Calculated properties

When a neutral Ge vacancy (V_Ge) (next to 2 Ge, 4 Ir and 2 Ni) in IrNiGe₂ [Pmc2₁] (32-atom supercell) is calculated with r²SCAN, the density of electronic states g(E) within roughly 0.4 eV on either side of the Fermi level is 0.365 states/eV per atom.

When a neutral native In interstitial (Inᵢ) in YIn₃Te₄ [R3̄m] (32-atom supercell) is calculated with MGGAC, the density of electronic states g(E) within roughly 0.4 eV on either side of the Fermi level is 0.285 states/eV per atom.

When Hf4Zr10Ta2ON15 [P1] is calculated with HSE, the density of electronic states g(E) within roughly 0.4 eV on either side of the Fermi level is 0.221 states/eV per atom.

We ran r²SCAN on Ta₄C₂SeS₃ [Pm] and found that its density of electronic states g(E) within roughly 0.4 eV on either side of the Fermi level is 0.238 states/eV per atom.

When a neutral Pt vacancy (V_Pt) (4-fold site) in BaPt₂As₂ [I4/mmm] (30-atom supercell) is calculated with HSE12, the density of electronic states g(E) within roughly 0.4 eV on either side of the Fermi level is 0.245 states/eV per atom.

We ran r2SCAN+SOC on a neutral Ta vacancy (V_Ta) (next to 2 As and 4 P) in Ta₃MoAsP₃ [Amm2] (24-atom supercell) and found that its density of electronic states g(E) within roughly 0.4 eV on either side of the Fermi level is 0.390 states/eV per atom.

We ran HSEsol on a neutral Sc vacancy (V_Sc) (next to 3 Co, 4 Pd, 6 Sc and 1 Zn) in Sc₄CoPd₂Zn [R3̄m] (32-atom supercell) and found that its density of electronic states g(E) within roughly 0.4 eV on either side of the Fermi level is 0.444 states/eV per atom.

When a neutral Ta vacancy (next to 8 Ir and 4 Ta) in Ta3Ir5 [Cmmm] (32-atom cell) is calculated with r²SCAN, the density of electronic states g(E) within roughly 0.4 eV on either side of the Fermi level is 0.600 states/eV per atom.